We ran DFT (r2SCAN) on BaGa5Si3 (P21/m) and found that its magnetic moment per atom is 0.00 Bohr magnetons per atom.